DFT results

1. Sr$_2$Pt$_3$LiSn$_4$ (No. 115): PET-OMat-S (machine-learned potential) lowest optical phonon at the zone centre (negative if imaginary) 17.89 cm⁻¹
2. Mn2N (P-31m), spins parallel: PBEsol magnetic moment 1.17 μB/atom